1. corundum (aluminum(III) oxide), nearest-neighbor Ca_{Al}–Hf_{Al} pair, charge -1, spin 1/2, about C3 symmetry, nucleus: Ca with 6 O at 2.09 to 2.29 Å, part of the defect, 2.83 Å from the atom with the most spin: r2SCAN on HSE06 geometries CQ(⁴³Ca) -4.04 MHz, ∫(ρ↑ − ρ↓) dV over the atom's Voronoi cell 0.068 electrons
2. AlN (aluminium nitride), nearest-neighbor Ca_{Al}–Sc_{Al} pair, charge 0, spin 1/2, about C1 symmetry, nucleus: Ca with 4 N at 2.18 to 2.23 Å, part of the defect, 2.23 Å from the atom with the most spin: r2SCAN on HSE06 geometries CQ(⁴³Ca) -3.60 MHz, ∫(ρ↑ − ρ↓) dV over the atom's Voronoi cell 0.046 electrons